Simulation summary

Within PBEsol, H(i)^{×} in monoclinic AlBNAs (Cm) (biaxial ε∥ = -1.5%, (10-10) plane in the ordered lattice's basis, cell size 36 atoms) is found to have a largest shift of a host atom of 0.144 Å.
Li(i)^{×} in trigonal PtSnSSe3 (P3m1) (24 atoms/cell) was studied in PBE+D3(BJ), where its largest shift of a host atom equals 0.309 Å.
Ga(i)^{×} in monoclinic Sc5GaN6 (Pm) (24 atoms/cell) was studied in r2SCAN, where its largest shift of a host atom equals 0.885 Å.
O(i)^{×} in hexagonal NbP (P-6m2) (36 atoms/cell) was studied in PBEsol, where its largest shift of a host atom equals 0.105 Å.
A neutral O interstitial in NiCr2O4 (Fd-3m) (28-atom cell) was studied in r2SCAN, where its largest shift of a host atom equals 1.138 Å.
Within LDA, C(i)^{×} in tetragonal WSi2 (I4/mmm) (27 atoms/cell) is found to have a largest shift of a host atom of 0.234 Å.
W(i)^{×} in hexagonal ordered W0.5Mo0.5Te2 (P-6m2) (24 atoms/cell) was studied in rVV10, where its largest shift of a host atom equals 2.048 Å.
C(i)^{×} in trigonal TaGe2 (P3_212) (27 atoms/cell) was studied in r2SCAN, where its largest shift of a host atom equals 0.281 Å.
Within PBE, H(i)^{×} in rock-salt ZrN (54 atoms/cell) is found to have a largest shift of a host atom of 0.132 Å.
As(i)^{×} in orthorhombic As (Cmce) (24 atoms/cell) was studied in PBE+D3(BJ), where its largest shift of a host atom equals 1.422 Å.
O(i)^{×} in fully lithiated graphite (LiC6) (42 atoms/cell) was studied in r2SCAN, where its largest shift of a host atom equals 0.749 Å.
Within PBEsol, F(i)^{×} in 2H-SiC (48 atoms/cell) is found to have a largest shift of a host atom of 0.098 Å.